* hydroxylated α-cristobalite SiO2(101) (single silanols, 4.9 OH/nm²), band of the bend of OH bonded to Ru and Si (one mode per cell) at the reacting site before the step O-Ru(C5H5)* + H2O + H2O → O-Ru(OH)* + CpH + H2O (earlier: RuCp2 binds at O-H and loses Cp as CpH), supercell cross-section 1.6 nm²: r2SCAN+rVV10 relative contribution of the named vibration to the band 78 %